One NH3 molecule in amorphous TiSi2O6 (at one cell's bottleneck, in a ring of 3 Ti, 6 Si and 9 O atoms, centred 2.25 Å from the nearest atom of the undisturbed glass, closest contact H to O 1.79 Å, at the transition state) was studied in r²SCAN+rVV10 (remark: a learned potential made the glass; bonds of the glass change; counted from a lower form of the glass; a lower path may be missing), where its total Bader charge of the molecule equals 0.03 e, its largest bond distance within the molecule equals 1.017 Å, its Δr_max of the host atoms equals 0.71 Å and its energy cost of deforming the glass equals 0.54 eV. Within r²SCAN+rVV10, one N2 molecule in a-TiO2 (at one cell's bottleneck, in a ring of 5 Ti and 5 O atoms, centred 1.59 Å from the nearest atom of the undisturbed glass, closest contact N to O 2.25 Å, at the transition state) (remark: a learned potential made the glass; bonds of the glass change) is found to have a total Bader charge of the molecule of -0.10 e, a bond distance within the molecule of 1.125 Å, a Δr_max of the host atoms of 0.82 Å and an energy cost of deforming the glass of 1.50 eV. One NH3 molecule in boron-doped amorphous silica (4 B per 15 Si, Si30B8O72 supercell) (at one cell's bottleneck, in a ring of 8 Si, 2 B and 10 O atoms, centred 2.02 Å from the nearest atom of the undisturbed glass, closest contact H to O 2.28 Å, at the transition state) was studied in r²SCAN+rVV10 (remark: the glass is a bond-switching model), where its total Bader charge of the molecule equals 0.04 e, its largest bond distance within the molecule equals 1.020 Å, its Δr_max of the host atoms equals 0.85 Å and its energy cost of deforming the glass equals 0.42 eV. One H2O molecule in amorphous GeS2 (at one cell's lowest site, centred 2.44 Å from the nearest atom of the undisturbed glass, closest contact O to Ge 1.91 Å, at rest) was studied in r²SCAN+rVV10 (remark: a learned potential made the glass; bonds of the glass change), where its total Bader charge of the molecule equals -0.05 e, its largest bond distance within the molecule equals 1.039 Å, its Δr_max of the host atoms equals 1.06 Å and its energy cost of deforming the glass equals 1.24 eV.